formula & symmetry & system & functional & remark & result \\
\hline
cubic Na₆CdCl₈ & Fm-3m, no. 225 & sodium antisite on the cadmium site & HSE06 & further charges may be stable & (0/1-) charge transition level above the VBM 0.63 eV; (0/1-) charge transition level below the CBM 4.97 eV \\
monoclinic lanthanum oxysulphate & C2/c, no. 15 & carbon on the oxygen site, 8f site at (0.09, 0.37, 0.79), most favorable growth conditions for the defect & r2SCAN with HSE06 band edges & further charges may be stable & formation energy E_f of the defect with charge -2 for a Fermi level at the top of the valence band 12.08 eV \\
rhombohedral Zr₂CO & R3m, no. 160 & - & r2SCAN & - & calculated band gap 0.00 eV \\
tetragonal perovskite lead titanium oxide & - & migration of the lead vacancy, ion charge: 2, path: the easiest & r2SCAN on a learned potential's paths & - & migration energy 2.27 eV \\
rhombohedral Ca₂Ti₇O₁₆ (2-1-13) & R-3, no. 148 & 5 O termination above 3 O, from the bulk band edges & HSE06 & - & VBM depth below vacuum 7.81 eV \\
tetragonal copper zinc tin sulfide & I-4, no. 82 & fluorine on the sulfur site, at the allowed chemical potentials that minimize its formation energy & r2SCAN with HSE06 band edges & further charges may be stable & formation energy E_f of the defect with charge +1 for a Fermi level at the top of the valence band 0.59 eV; formation energy E_f of the defect with charge -1 for a Fermi level at the top of the valence band 2.24 eV \\
baddeleyite-type hafnium dioxide & - & nitrogen on the oxygen site paired with niobium on the hafnium site & HSE06 & N_O–Nb_Hf(+6) may not be converged; N_O(+5) may not be converged & binding energy (energy cost of separating the pair) for N_O••••• + Nb_Hf• ⇌ (N_O–Nb_Hf)•••••• -0.87 eV \\
BaHf2O5 & C2/m & Cl on O's site, site 4i at 0.3 0 0.62 & HSE06 & further charges may be stable & (1+/1-) charge transition level above the VBM 4.74 eV; (1+/1-) charge transition level below the CBM 0.37 eV \\